[r2SCAN] GaAs, Taᵢ, most stable geometry for each charge state: charge-state transition level (2+/1+) referenced to the VBM = 0.65 eV, pressure coefficient of ε(+2/+1) − EV = -17 meV/GPa, pressure derivative of the (+2/+1) level depth below the conduction-band minimum = 128 meV/GPa
[r²SCAN+rVV10] non-crystalline MgAl₂O₄, reaction Mg-O + HF → Mg-F + H-O of one molecule with one Mg-O bond, at one 2.12 Å Mg–O bond chosen for a low-energy product, with the attacked Mg bonded to 5 O and the leaving O bonded to 1 Al and 3 Mg at 83°, 88° and 128° to the bond (remark: this method missed its lab check on reaction energies; a learned potential made the glass; other bonds change too; the search is unsure in glasses with a metal; the molecule falls apart with no barrier; the attacked bond doesn't fully break; includes a lasting rearrangement of the glass): ΔrG at 25 °C and gas partial pressures of 1 bar each = -1.38 eV, ΔrG at 400 °C and gas partial pressures of 1 bar each = -0.78 eV, ΔrG at 900 °C and gas partial pressures of 1 bar each = -0.01 eV
[r²SCAN+rVV10] cluster of 3 Sb atoms on W(110) precovered with 0.5 ML of O at threefold sites in a (2×1) pattern, lowest-energy flat-lying configuration: minimum intra-cluster Sb-Sb bond length = 2.89 Å, shortest bond length to surface W = 2.72 Å, Bader net charge on the supported cluster (positive = electron-deficient) = -0.12 e, net spin magnetization of the cluster by Hirshfeld partitioning = 0.0 μ_B, cluster adhesion energy referenced to the unrelaxed gas-phase cluster in its supported shape (positive means bound) = 7.56 eV
[HSE06] O_i point defect near the interface of a-HfO₂ on a-InGa₃Zn₂O₈, in a-InGa₃Zn₂O₈ 1.0 Å from interface 2, nearest neighbours 1 Hf + 1 In + 2 O when q = +2, 2 Hf + 1 In when q = -2 (remark: one site in one model): M_tot (spin) for charge state 0 = 0.00 μ_B, minimum bond length at the O atom (O–O bond), charge state 0 = 1.426 Å, q_IAO(O), charge state 0 = -0.45 e
[rev-vdW-DF2] CH₂* on dmbd-precovered Ru(0001) (1.3 dmbd/nm²), 1.59 nm² cell, dmbd: 2,3-dimethylbutadiene (remark: this method missed its lab check on clean surfaces): E_f (vs. CH₄(g), H₂(g)) = 0.45 eV
[PBEsol on HSE06 geometries] Ge, Crᵢ, experimental lattice constant, charge state +1, S = 5/2, approximately Td symmetry: total spin population on the Cr atoms = 3.82 electrons, total spin population on the Ge atoms = 1.18 electrons
[RPBE//r²SCAN+rVV10] α-cristobalite SiO₂(101) with single silanols (one OH per surface Si) at 4.9 per nm², reaction O-Mn(C5H5)* + H2O + H2O → O-Mn(OH)* + CpH + H2O (co-reactant's ligand exchange; following O-H* + MnCp2 → O-Mn(C5H5)* + CpH; the grafted Mn is bonded to one O and one OH of the surface), 1.63 nm² slab cell (remark: not checked against measurements; a second program differs on some of this step's energies; the reference surface isn't in its lowest form; the reference surface relaxed to a lower form): reaction energy after desorption of the gaseous product, relative to the separated reactants = -0.08 eV, product-complex energy relative to the separated reactants (products adsorbed, not yet desorbed) = -0.52 eV, total desorption energy for the two gaseous byproducts = 0.45 eV
[r2SCAN] amorphous oxide with a metal composition of In:Ga:Zn = 1:1:4, O atom (bonded to 4 Zn; to 3 Zn without the defect; 3.49 Å from the defect) at interstitial H (charge -1; as a hydroxyl; nearest metals Zn at 2.5 Å, Zn at 2.7 Å, Zn at 2.8 Å, Zn at 2.8 Å and Ga at 3.0 Å) (remark: not checked against measurements; a learned potential made the glass; metals trap two of the electrons, and in HSE06 such forms are almost never as stable as charge +1; without the cell's charged background, about 0.2 eV higher per unit of positive charge; with the core hole its sign may differ): O 1s binding energy shift in the initial-state approximation, relative to the O mean in the pristine film = -0.46 eV, defect-induced initial-state shift in the O 1s binding energy of the same atom = 0.16 eV
[r²SCAN+rVV10] polar orthorhombic (Pca21) Hf₀.₅Zr₀.₅O₂ with Ho on 12.5% of the cation sites and compensating vacancies on 3.12% of the O sites, zero stress, single Hf₁₄Zr₁₄Ho₄O₆₂ SQS, homogeneous polarization switching via Pbcm, O ions crossing the cation planes: mean distance moved by the anions relative to the cations = 0.773 Å, effective charge per anion over the polarization reversal path = -2.01 e
[rev-vdW-DF2] CH₂CHCH₂ on the Si-terminated PtSi(011) surface (axes b < a < c) with a precoverage of 15.8 Si per nm², simulation cell of 1.58 nm² in the surface plane (remark: the surface itself rearranges; the search may have missed a lower arrangement of the layer): net adsorbate charge (Bader partitioning of the electron density) = -1.81 e, ΔΦ_ads = -0.28 eV, highest-frequency harmonic mode of the adsorbate = 2968 cm^-1
[DD-r²SCAN] ordered Hf₀.₅Zr₀.₅O₂ (space group Pc, monoclinic), (Y_{Zr} + Y_{Zr}) complex, alloy with ordered site occupancies, energetically preferred defect structure taken separately for each charge (remark: the pair may not be bound; not checked against measurements): lowest principal value of the defect elastic dipole, q = -2, Fermi energy at the valence-band maximum (expansion positive) = 12.7 eV, middle eigenvalue of the elastic dipole tensor, charge state -2, EF at the valence band maximum (positive for lattice expansion) = 23.4 eV, largest elastic dipole eigenvalue at charge -2, Fermi energy at the valence-band maximum (positive if the lattice expands) = 24.7 eV
[PBEsol] OH-terminated amorphous InGaZnO₄ (6.9 OH nm⁻²), band of the O-H stretch of weakly hydrogen-bonded OH bonded to Ga (one mode per cell) at the reacting site before the step O-H* + SiH3(NiPr2) → O-SiH3* + HNiPr2, lateral cell size 1.2 nm² (remark: not checked against measurements; one small patch, and a learned potential made the glass): integrated IR absorption intensity per cell, polarised along the surface normal = 0.0 km/mol
[HSE06] bixbyite In₂O₃, (Mg_{In} + Fᵢ) complex, charge -1, spin 1/2, on the In site with 6 O at a mean 2.18 Å, about C1 symmetry, nucleus: O with 1 Mg at 2.01 Å and 2 In at 2.18 to 2.26 Å, with the most spin (remark: a lower, rearranged state exists): smallest-magnitude principal value of the ¹⁷O hyperfine tensor = 79.6 MHz, ¹⁷O principal hyperfine coupling constant (middle by magnitude) = 82.3 MHz, ¹⁷O HFC principal value Aii (greatest in magnitude) = -311 MHz, core contribution to the ¹⁷O Fermi contact term = 112 MHz
[r²SCAN+rVV10//rev-vdW-DF2] the reaction 5 Ni2Al3(s) + Ni(iPr-dad)2(g) → 11 NiAl(s) + 4 AlN(s) + 8 C(s) + 8 CH4(g), iPr-dad: 1,4-diisopropyl-1,4-diazabutadiene (remark: this method missed its lab check, putting depositions too far uphill): reaction energy without zero-point or thermal corrections = -17.01 eV, ΔG_rxn (200 °C, each gas at 1 bar) = -22.01 eV, ΔG_rxn (300 °C, each gas at 1 bar) = -22.91 eV, ΔG_rxn (400 °C, each gas at 1 bar) = -23.77 eV
[ωB97M-V/SMD//B3LYP-D4] aqueous cleavage of the In-O bond of In(OH)2(H2O)-OZn(OH)(H2O)2 (a cluster model of an oxide of In, Ga, Zn or Sn, such as IGZO or ITO) by water, extra explicit H2O: 3, medium: pure water, reaction: hydrolysis (remark: this method missed its lab check; the change with temperature is unreliable; the metal has fewer neighbors than in many solids, so may react far more easily than its film; the metal may hold too few waters; ωB97M-V's barriers on metals are below measured ones; forms with a further bridge, which can be much lower, were left out): ΔG‡(80 °C, largest rise from reactants or any earlier minimum) = 31.3 kJ/mol, lg(k/s⁻¹) per bond from Eyring theory in pure H2O at 80 °C = 8.2, ΔG‡(160 °C, largest rise from reactants or any earlier minimum) = 43.8 kJ/mol, lg(k/s⁻¹) per bond from Eyring theory in pure H2O at 160 °C = 7.7
[ωB97X-D3(BJ)] the reactant complex of the gas-phase protolysis Co(Me-amd)2 + N2H4 → Co(Me-amd)(NH2NH) + HMe-amd, quartet; HMe-amd: N,N'-dimethylacetamidine, Me-amd: N,N'-dimethylacetamidinate: cobalt–nitrogen distance for the bond that the reaction cleaves = 2.10 Å, cobalt-nitrogen bond order from Mayer analysis for the bond that the reaction breaks = 0.79, hydrogen–nitrogen distance for the bond that the reaction cleaves = 1.02 Å, hydrogen-nitrogen bond order from Mayer analysis for the bond that the reaction breaks = 0.99, cobalt–nitrogen distance for the bond that the reaction forms = 2.15 Å, Mayer bond order of the Co–N bond formed in the reaction = 0.38
[LAK ΔSCF on r²SCAN geometries] a-InZnO (In:Zn = 1:5), Zn atom (neighbours O at 1.93, 2.00 and 2.07 Å; H at 1.62 Å; nearest metal Zn at 2.57 Å; 1.62 Å from the defect) at an O vacancy holding one H (charge +1; as H on metal; the missing O was bonded to 4 Zn; nearest metals Zn at 1.9 Å, Zn at 2.0 Å, Zn at 2.1 Å, Zn at 3.1 Å and Zn at 3.1 Å) (remark: not checked against measurements; a learned potential made the glass; without the cell's charged background, about 0.2 eV higher per unit of positive charge): Zn 2p core-level binding energy shift relative to the Zn average in the defect-free film = 0.46 eV
[r²SCAN+rVV10] single Pt atom adsorbed on Au(111) at a biaxial strain of −1.5%: nearest-neighbour distance to Au at the saddle point for the most facile hop = 2.57 Å, adatom height at the transition state of the easiest hop, relative to the clean surface's outermost atom = 1.87 Å, Bader charge at the transition state of the lowest-barrier hop = -0.15 e, magnitude of the adatom's Hirshfeld magnetic moment (spin only) at the easiest hop's transition state = 0.00 μ_B
[r2SCAN] amorphous In-Ga oxide (In:Ga = 1:1), In atom (with a share of the trapped electrons; neighbours O at 2.17, 2.18, 2.18 and 2.24 Å; nearest metal Ga at 3.09 Å; 1.96 Å from the defect) at an O vacancy (charge 0; the missing O was bonded to 3 In and 1 Ga; nearest metals Ga at 1.5 Å, In at 2.0 Å, In at 2.4 Å, In at 2.5 Å and Ga at 3.5 Å) (remark: such values missed their lab check, which had only other elements; a learned potential made the glass): indium-115 quadrupolar coupling C_Q = 316 MHz, electric field gradient asymmetry parameter = 0.11
[transition-state theory on r²SCAN+rVV10] β-Si3N4(0001) with 6.0 NH2 and 6.0 NH per nm², reaction N-H* + Nb(OEt)5 → N-Nb(OEt)4* + EtOH (first ligand exchange), 1.50 nm² cell (remark: this method missed its lab check on barriers; the products lie above the transition state): log10 k for the surface reaction of the adsorbed reactant (k in s⁻¹, 100 °C) = 2.9, log10 k for the surface reaction of the adsorbed reactant (k in s⁻¹, 200 °C) = 5.0, log10 k for the surface reaction of the adsorbed reactant (k in s⁻¹, 300 °C) = 6.4, log10 k for the surface reaction of the adsorbed reactant (k in s⁻¹, 400 °C) = 7.3
[DD-PBE0 on HSE06 geometries] monoclinic HfO₂, (Ti_{Hf} + Zr_{Hf}) complex, q = -2, S = 1, approximate C1 symmetry: total spin population on the Hf atoms = 0.10 electrons, total spin population on the O atoms = 0.28 electrons, total spin population on the Ti atoms = 1.59 electrons, total spin population on the Zr atoms = 0.02 electrons
[optB86b-vdW on r²SCAN geometries] HfC (space group Fm3̄m, cubic), Cd_{C} (remark: not checked against measurements): heat of solution of cadmium (references: bulk Cd, diamond-phase carbon) = 5.86 eV
[RPBE//r²SCAN+rVV10] TiN(111), with a full layer of NH in the places of the next N, reaction N-H* + ZnEt2 → N-ZnEt* + C2H6 (first ligand exchange), 0.93 nm² cell (remark: r2SCAN+rVV10 missed its lab check on barriers): activation energy from the adsorbed state = 1.18 eV, ETS − E(separated reactants) = 1.56 eV, reverse reaction barrier relative to the adsorbed product state = 2.02 eV, overall activation energy, largest rise from any state to a later one, with desorption included = 1.56 eV
[HISS] α-Al2O3 (space group R-3c), Nb on Al's site, net spin 1 μB at charge +1 and 2 μB at charge 0 (remark: this method missed its lab check): charge-state transition level (1+/0) referenced to the VBM = 5.25 eV, charge-state transition level (1+/0) under the CBM = 4.19 eV
[r²SCAN+rVV10 on rescaled r²SCAN geometries] Ta₂N (space group P3̄1m, trigonal), argon trapped by the tantalum vacancy (remark: not checked against measurements; the lowest interstitial has a host atom off its site, which may take a high barrier to reach; in the undisturbed crystal it would dissolve less, bind to vacancies more strongly and perhaps move faster): base-10 logarithm of the number of vacancies per host atom needed to bind half of the argon atoms at 100 °C = -87.9, base-10 logarithm of the number of vacancies per host atom needed to bind half of the argon atoms at 400 °C = -48.8, base-10 logarithm of the number of vacancies per host atom needed to bind half of the argon atoms at 800 °C = -30.7
[r2SCAN] an O vacancy near the interface of orthorhombic HfO2(100) on amorphous SiO2, 3.3 Å into the amorphous SiO2 from interface 2, at a site bonded to 2 Si (remark: one site in one model; the same calculation in HSE06 missed its lab check): ε(+2/0) − E_VBM (orthorhombic HfO₂) = 0.69 eV
[optB88-vdW on rev-vdW-DF2 geometries] pristine (110) face of NiAl, ordered monolayer of the phosphonic acid C12H27O3P (R-PO(OH)2 → RPO3* + H2, R = dodecyl), 2-molecule cell, 3.46 molecules/nm² (remark: this kind of calculation missed its lab check; such changes were mostly too negative; noisy by about 0.05 eV; the molecules pull a cation off the surface, and may etch it): work function change upon coating = -1.28 eV
[HISS] a C dangling bond (backed by three Si) near the interface of SiO2 on the polar faces of 4H-SiC, 0.8 Å into the 4H-SiC from interface 2, the C face, (000-1), of 4H-SiC against SiO2, total charge -1, reaction: C-H → bare C + H in a nearby bond (remark: one path at one site in one model; the bonds that change differ from those named; the same calculation in HSE06 missed its lab check): forward activation energy = 3.21 eV, reverse barrier = 2.52 eV, reaction energy = 0.69 eV
[ωB97M-V/SMD//B3LYP-D4 with no outer waters] aqueous conversion of [Ca(C6H5O7)(OH)(H2O)3]²⁻ (distorted capped trigonal prismatic, singlet, ligand bound by 1 alcohol OH and 2 carboxyl O, protonated at coordinated alcohol O) to [Ca(C6H5O7)(OH)(H2O)2]²⁻ (octahedral, singlet, ligand bound by 1 alcohol OH and 2 carboxyl O, protonated at coordinated alcohol O), balanced by liquid water; ligand, in any protonation state: citrate (remark: not checked against measurements): change in standard Gibbs free energy at 25 °C = 17.8 kJ/mol
[r2SCAN] interstitial Zn in amorphous Cu₅₀Ta₅₀, optimized from starting points in the largest free-volume pockets, avg. over sites (remark: a learned potential made the glass): Bader partial charge of zinc at the transition state of the lowest-activation-energy hop = -0.20 e, QTAIM atomic volume of Zn at the saddle point of the hop with the smallest migration barrier = 13.6 Å³, local magnetic moment of Zn at the transition state of the lowest-barrier jump = 0 μ_B, Zn nearest-neighbor distance in the transition state of the easiest hop = 2.28 Å
[r2SCAN] amorphous In-Ga-Zn oxide (In:Ga:Zn = 2:1:1), In atom (neighbours O at 2.17, 2.19, 2.20, 2.24 and 2.26 Å; H at 1.87 Å; nearest metal Ga at 3.15 Å; 1.87 Å from the defect) at an O vacancy with one H 2.2 Å away (charge -1; as H on metal; the missing O was bonded to 1 In and 2 Ga; the metals nearest to the vacant site are Ga at 1.0 Å, Ga at 1.8 Å, In at 2.7 Å, In at 3.0 Å and Zn at 3.4 Å) (remark: such values missed their lab check, which had only other elements; a learned potential made the glass; metals trap two of the electrons, and in HSE06 such forms are almost never as stable as charge +1): indium-115 quadrupolar coupling C_Q = -166 MHz, electric field gradient asymmetry parameter = 0.32
[optB88-vdW//rev-vdW-DF2] the reaction N2* → 2 N* on Si/Ti-terminated Ti5Si3(0001) (remark: not checked against measurements; the program warned about an electronic state; an adsorbed atom has sunk below the surface): reaction energy relative to isolated adsorbed species, without coadsorbate interactions = -6.31 eV